DFT results

Crystal	Case	Theory	Remark	C_Q(¹¹⁵In) [MHz]
amorphous ternary oxide containing indium and gallium in a mole ratio of 3 to 1	In atom (bonded to 5 O; to 6 O without the defect; 3.32 Å from the defect) at interstitial H (charge -1; as a hydroxyl; nearest metals Ga at 2.3 Å, In at 2.6 Å, In at 2.8 Å, Ga at 3.0 Å and In at 3.3 Å)	HSE06 on r2SCAN geometries	such values missed their lab check, which had only other elements; a learned potential made the glass; the structure isn't a minimum in HSE06; it may ionize in a larger cell; metals trap two of the electrons, and in HSE06 such forms are almost never as stable as charge +1; includes a lasting rearrangement of the glass	313